Calculated properties

Formula  Symmetry  Case  experimental value  Functional  Remark  Result
Zr4Sb2AsP  #164  -  -  GGA-PBEsol  -  density of states within about 0.2 eV of the Fermi level 0.248 states/eV per atom; shear modulus (Hill average) 67.83 GPa; Young's modulus (Hill average) 171.4 GPa; elastic constant C11 175.6 GPa; elastic constant C12 80.43 GPa; elastic constant C13 96.35 GPa
Zr3SOSe3Te  #8  -  -  HSE06+D3(BJ)  doubtful: it includes the strain energy of another functional's geometry  energy of mixing from Zr3S2Se3Te and Zr3O2Se3Te in the Cm structure -0.985 meV/atom
PtTe5  -  slab cut parallel to the (100) plane, t ≈ 10 Å, outermost Te atoms replaced with Se  -  HSE12s+SOC  -  calculated band gap 0.00 eV
Ca3RuO6  #148  -  -  PBEsol+DMFT  -  largest lasting moment of a d shell in the paramagnet 2.020 μB; largest instantaneous moment of a d shell 2.425 μB
Ga2O3  Pbcn  (010) surface, 10.0 Å film  bulk Ga2O3 (β, C2/m): smallest direct gap = 4.9 eV (ARPES)  HSE  -  calculated smallest direct gap 2.708 eV
Au4Cu4In(100) slab  #87  4.0 Å thick  -  HISS  doubtful  density of states within about 0.2 eV of the Fermi level 0.247 states/eV per atom
Mn7CrCo4Ge4  #215  -  -  GGA-PBEsol  doubtful  net magnetic moment 0.69 μB/atom
Sn2Si5C4Ge3  #1  neutral silicon monovacancy (site 2 of 5), 28 atoms/cell  -  MS0  -  density of states within about 0.4 eV of the Fermi level 0.112 states/eV per atom
ordered Al0.75Ga0.25As  #215  -  -  PET-MAD-S 1.6 (machine-learned potential)  -  formation energy -0.57 eV/atom
Hf3S5Te  #157  neutral hafnium monovacancy, pure-element reservoirs, 54-atom supercell  -  r2SCAN+D3(BJ)  doubtful: the cell, or its vacuum, may be too small for this result  formation energy 7.34 eV
zinc-blende CdTe  F-43m  Pb substituting for Cd, 1 in 16  -  SevenNet-l3i5 (machine-learned potential)  -  substitution energy 0.61 eV
Na2AgPbCl6  #146  calcium on the sodium site (site 1 of 2), 1 out of 8  -  r²SCAN  -  density of states within about 0.4 eV of the Fermi level 0.296 states/eV per atom
A15 V3Al  -  molybdenum on the aluminum site, 1 out of 8  -  r2SCAN+rVV10  doubtful: it includes the strain energy of another functional's geometry  substitution energy 0.40 eV
AgC4N3  Ima2  -  -  GW (G0W0@r2SCAN)  -  calculated widest gap near the Fermi level 5.756 eV; calculated gap between filled and empty levels 5.756 eV
SrAu6Ge  #166  -  -  GGA-PBEsol  -  elastic constant C33 123.9 GPa; elastic constant C44 1.56 GPa; Poisson's ratio (Hill average) 0.441
ordered InAs0.25Sb0.75  #121  neutral antisite arsenic on the antimony sublattice (site 1 of 2), pure-element reservoirs, 32-atom supercell  -  r²SCAN  -  formation energy -0.14 eV
FePt2Ni6  #12  -  -  EAM (force field)  without LO-TO splitting  highest zone-center phonon frequency 290 cm-1
Sc2Mn2O7  Fd-3m  Y substituting for Sc, 1 in 8  -  r²SCAN  -  net spin moment of the cell 24 μB; largest spin moment on one atom 2.676 μB
Pd3Bi  #51  -  -  HSE  -  calculated band gap 0.00 eV
GaAl2P2Sb(100) slab  #119  4.0 Å thick  -  r2SCAN+SOC  -  surface energy 0.62 J/m2
Fe3B(010) slab  #62  9.8 Å thick  -  r²SCAN  doubtful  work function 3.61 eV
ZrSnO4(100) slab  #119  5.9 Å thick  -  rigid-ion Morse (force field)  -  surface energy 1.88 J/m2
Mg2Cd2ZnTe5  #8  neutral antisite magnesium on the zinc sublattice, pure-element reservoirs, 40-atom supercell  -  GGA-PBEsol  -  formation energy -0.97 eV
HfTaNb2C4  R3m  (11-20) surface, 4.8 Å film  -  GGA-PBEsol  -  surface energy 3.72 J/m2